Calculated properties

* methylated amorphous SiO2 (a model of SiOCH), with 2.8 Si-CH3 and 1.4 OH per nm², reaction GeH4 → GeH3* + H* (with the H going to the surface's O, opening one of the surface's Si-O bonds), 1.45 nm² cell, gas at 10 Pa: transition-state theory on ωB97M-V//r2SCAN+rVV10 (remark: r2SCAN+rVV10 missed its lab check on sticking probabilities; a lower path may exist; one patch of a glass that a learned potential made; the slab may have a lower form; with estimated vibrations) log10 of the net turnover frequency in s⁻¹ at 150 °C, neglecting competing reactions -30.5, log10 of the net turnover frequency in s⁻¹ at 250 °C, neglecting competing reactions -24.4, log10 of the net turnover frequency in s⁻¹ at 350 °C, neglecting competing reactions -20.2, log10 of the net turnover frequency in s⁻¹ at 450 °C, neglecting competing reactions -17.1
* TS geometry for migration of atomic carbon into Rh(110), 1.6 C atoms/nm², between its most stable site up to 2.15 Å deep and that 2.15 to 4.3 Å deep: rev-vdW-DF2 lower of the two C vibrational frequencies perpendicular to the path (host atoms fixed) 658 1/cm, ν_⊥(C) (higher of two modes perpendicular to the path, fixed host) 844 1/cm
* B-Ta2O5 (space group C2/c), Rh on Ta's site: DD-RSH-CAM distance between Rh and its nearest neighbor O in the -3 charge state 1.99 angstrom, off-center distance of the Rh dopant, charge state -3 0.18 angstrom
* substitutional N at the O site in a-InGaZnO with In:Ga:Zn = 3:1:2, at an O site originally bonded to In at 2.07 Å, In at 2.13 Å, In at 2.15 Å: HISS (remark: a learned potential made the glass; not checked against measurements, and a related check on crystals missed; a single hole may be bound too weakly; one site in one model; includes a lasting rearrangement of the glass) donor level (0/1+) below E_c 1.26 eV, donor level (0/1+) above E_v 1.96 eV
* a-InGaZnO4 obtained at a quenching rate of 270 K ps⁻¹, In atom (bonded to 6 O; 3.89 Å from the defect) at an O vacancy (charge 0; the missing O was bonded to 2 In and 1 Ga; nearest metals In at 1.7 Å, In at 2.1 Å, Ga at 2.4 Å, Ga at 3.1 Å and Ga at 3.4 Å): DFT-r2SCAN (remark: not checked against measurements; a learned potential made the glass; the structure isn't a minimum in HSE06; with the core hole its sign may differ) ΔE_B(In 1s, initial state) with respect to the pristine-film In average -0.13 eV, initial-state ΔBE(In 1s) vs. the same atom without the defect 0.10 eV
* Nb(110) with a terrace Cl coverage of 3.3 nm⁻², etch step *NbCl3 + *Cl → NbCl4(g) (the Nb is an adatom, and takes Cl from the terrace), 1.23 nm² cell: rev-vdW-DF2//r2SCAN+rVV10 (remark: not checked against measurements) energy change of the surface reaction up to the adsorbed products, without desorption 0.16 eV
* H-terminated Ge(100)-(2×1) (one H per dimer atom), band of the bend of GeH bonded to three Ge (2 modes per cell) at the reacting site after the step Ge-H* + HfCl4 → Ge-HfCl3* + HCl, 1.3 nm² cell: rev-vdW-DF2 (remark: the product may have lower forms) intensity-weighted average harmonic wavenumber 528 1/cm
* gas-phase reaction ZnCl(NMe2) → ZnHCl + MeN=CH2: CCSD(T)//PBE0-D3(BJ) (remark: not checked against measurements) reaction enthalpy at 298 K 94.5 kJ/mol